DFT results

| crystal | symmetry | case | theory | remark | result | experiment |
|---|---|---|---|---|---|---|
| (112̄0)-oriented CuGaTe₂ surface | R3̄m | film thickness 8.1 Å | PBEsol | - | specific surface energy 0.53 J m⁻² | - |
| Ti₄Ni₄PtGeSi₂ | Pm | - | PBE | - | mixing enthalpy with respect to P21/m Ti₂Ni₂GeSi and P21/m Ti₂Ni₂PtSi 17.50 meV per atom | - |
| ZrTa₅C₆ | P3̄m1 | substitutional N impurity at the C site (N_C) (site 1 of 3), on 1 of 24 sublattice sites | r2SCAN | - | D(E) averaged from about 0.4 eV below to about 0.4 eV above EF 0.281 states/eV per atom | - |
| NiSe | - | (11-20) film, about 10 Å thick | PBE+D2 | - | calculated band-gap energy 0.00 eV | - |
| GaAlAs2 | P3m1 | (11-20) surface, 10.0 Å film | HSE06@PBE | - | calculated Eg (direct) 2.161 eV | - |
| Rb₂O | R3̄m | - | PBE | - | formation energy from the elements -0.92 eV atom⁻¹ | Rb2O (Fm-3m): formation enthalpy = -339 kJ/mol, or -1.17 eV/atom (298 K) |
| ScCl3 | R-3 | Se substituting for Cl, under +1.5% of biaxial strain in the (0001) plane, 1 in 24 | PBE+D3(BJ) | - | a-axis length 6.447 Å; cell parameter along the c axis 17.65 Å; mean dopant–neighbour distance over the 2 closest atoms 2.679 Å; relative change in mean atomic volume 0.142 % | - |
| Cd₃ZnSeSTe₂ | Cm | - | PBE+D4 | - | hole effective mass (harmonic mean over directions) 0.166 m_0; mixing enthalpy with respect to Cmm2 Cd₃ZnSe₂Te₂ and Cmm2 Cd₃ZnS₂Te₂ 0.251 meV per atom | - |
| ordered Hf₀.₂₅Ti₀.₇₅N | R3̄m | substitutional O impurity at the N site (O_N) (next to 3 Hf and 3 Ti), on 1 of 16 sublattice sites | r2SCAN | - | a-axis length 3.061 Å; cell parameter along the c axis 29.81 Å; mean dopant–neighbour distance over the 6 closest atoms 2.259 Å; relative change in mean atomic volume 0.191 % | - |
| WMoTe4 | C2/m | sheet, 1 layer | HSE06@PBE | - | calculated band-gap energy 1.60 eV | - |
| (010)-oriented NiCu₅ surface | Cmmm | film thickness 5.3 Å | optB88-vdW | - | D(E) averaged from about 0.2 eV below to about 0.2 eV above EF 0.329 states/eV per atom | - |
| ordered Mg₀.₅Zn₀.₅O | P3m1 | neutral missing Mg atom (v_Mg), +2% biaxial strain in the (0001) plane, 36-atom supercell | PBEsol | - | M_tot per cell 1.954 Bohr magnetons; max. atomic spin moment ms 0.241 Bohr magnetons | - |
| (001)-oriented Fe₂Pt₃Ni surface | P2/m | film thickness 19.8 Å | WC | - | net spin moment 1.31 μB per atom | - |
| (110)-oriented RbAu surface | Pm3̄m | film thickness 8.9 Å | vdW-DF-C09 | - | specific surface energy 0.43 J m⁻² | - |
| InGa2Se3 | Cm | sheet, 1 layer | rev-vdW-DF2 | - | formation energy from the elements -0.47 eV atom⁻¹ | - |
| NbWMo2S8 | P1 | neutral Nb-on-Mo antisite (site 1 of 2), 24-atom cell | PBE+D3(BJ) | - | mean outward NN displacement Δr around the defect 0.034 Å; max. displacement of host atoms 0.046 Å | - |
| ReSTe | I-4m2 | neutral Re vacancy, 24-atom cell, from the pure elements | PET-OMat-S (machine-learned potential) | - | E_f 2.48 eV | - |
| ordered Hf₀.₅Zr₀.₅C | R3̄m | substitutional P impurity at the C site (P_C), on 1 of 14 sublattice sites | SevenNet-0 (machine-learned potential) | - | ΔE_sub -0.01 eV | - |
| corundum-type V2O3 | R-3c | (0001) surface, 4.8 Å film | PET-OMat-S (machine-learned potential) | - | specific surface energy 1.30 J m⁻² | - |
| Mg₃Al₂N₄ | C2/c | neutral missing Mg atom (v_Mg) (6-fold site), 36-atom simulation cell | rVV10 | doubtful: the moment doesn't fit the electron count, so bands are partly filled on this k-mesh | M_tot per cell 0.743 Bohr magnetons; max. atomic spin moment ms 0.093 Bohr magnetons | - |
| (112̄0)-oriented CdHg₂Te₃ surface | P3m1 | film thickness 4.6 Å | r2SCAN | - | specific surface energy 0.15 J m⁻² | - |
| ordered Cs₀.₅K₀.₅Br | P3̄m1 | - | PET-OMat-S (machine-learned potential) | - | formation energy from the elements -1.86 eV atom⁻¹ | - |
| SbAs₃ | R3m | - | AM05 | - | formation energy from the elements 0.01 eV atom⁻¹ | - |
| ScCdGaC₂ | P4̄m2 | - | r2SCAN | - | highest Γ-point phonon frequency of the simulation cell 588.3 cm^-1 | - |
| Si₈Ge₇C | Pm | - | PBE | - | formation energy from the elements 0.15 eV atom⁻¹ | - |
| AuCuHgI4 | P222 | - | PBE | - | hole effective mass (harmonic mean over directions) 0.380 m_0 | - |
| InAl₅N₆ | Cm | neutral missing N atom (v_N) (site 3 of 6), 36-atom simulation cell | PBEsol | doubtful: the moment doesn't fit the electron count, so bands are partly filled on this k-mesh | M_tot per cell 0.776 Bohr magnetons; max. atomic spin moment ms 0.055 Bohr magnetons | - |
| ordered Pt₂Ge₀.₂₅Si₀.₇₅ | C2/m | neutral Ge antisite on the Si site (Ge_Si) (site 2 of 2), 24-atom simulation cell | r2SCAN | - | mean outward NN displacement Δr around the defect 0.045 Å; max. displacement of host atoms 0.054 Å | - |
| Li2TaNbO6 | R3 | - | HSE06@PBE | - | calculated band-gap energy 5.98 eV | - |
| (010)-oriented TiSiN₂O surface | Cc | film thickness 11.6 Å | PBEsol | - | specific surface energy 1.60 J m⁻² | - |
| CsRbPt₃S₄ | Fmm2 | - | PBEsol | - | εs 10.2 | - |
| LiGaTe₂ | - | slab model of the (112̄0) surface, around 11 Å in thickness, indices relative to the ordered structure's axes, outermost Te exchanged for Se | r2SCAN | - | calculated Eg (direct) 1.098 eV | - |